First-principles data

At the PBEsol level, a Nb-for-Ti substitution (Nb(Ti)) (site 2 of 3) in Ti₃TaAl₂C₂ (space group P3m1, #156) (1 in 12) shows a DOS near EF (about ±0.4 eV) of 0.359 states/eV per atom. According to r2SCAN, a neutral In vacancy in InGa3AsSb3 (space group Cm) (32-atom cell) has a mean radial displacement of the defect's first coordination shell (positive outward) of -0.088 Å and a maximum host-atom displacement of 0.469 Å. According to r2SCAN, the Y₃Pd(100) surface (space group Pnma, #62) (3.5 Å film) (remark: doubtful: it includes the strain energy of another functional's geometry) has a surface energy σ of 1.2 J m-2. At the r2SCAN level, SC16 GaAs (space group Pa3̄, #205) shows an a-axis length of 6.962 Å. At the HSE06 level, the BaSn₂O₃(001) surface (space group Imma, #74) (5.1 Å film) (remark: doubtful: it includes the strain energy of another functional's geometry) shows a surface energy σ of 0.2 J m-2. At the r2SCAN+SOC level, the ordered In₀.₈Ga₀.₂N(100) surface (space group Imm2, #44) (6.9 Å film) shows an ionization potential (IP) of 5.4 eV. According to OFR2, WCrFeAl (space group F-43m) has a magnetic moment per atom of 0.2 μB per atom. At the HSE06 level, a neutral O monovacancy (V(O)) in RbMnO₆I (space group P312, #149) (27-atom cell, from the pure elements) (remark: doubtful: it includes the strain energy of another functional's geometry) shows a formation enthalpy of 2.0 eV. At the PBEsol level, NbMoO5 (space group P4/nmm) shows a DOS near EF (about ±0.4 eV) of 0.301 states/eV per atom. At the PBEsol level, ordered Al₀.₅In₀.₅N (space group P3m1, #156) shows an atomic volume of 13 Å3/atom. According to r2SCAN, a neutral H interstitial in MgCd2SeTe2 (space group P3m1) (36-atom cell) (remark: doubtful: the moment doesn't fit the electron count, so bands are partly filled on this k-mesh) has a total spin magnetic moment of the cell of 0.778 μB and a maximum site-projected spin moment of 0.072 μB. According to r2SCAN, Sn₃Bi₆Sb₂As (space group C2/m, #12) (remark: doubtful: the cell and its end members may not have kept one structure) has an E_mix (ref. SnBi₂Sb and SnBi₂As, both R3̄m) of 4.626 meV atom⁻¹.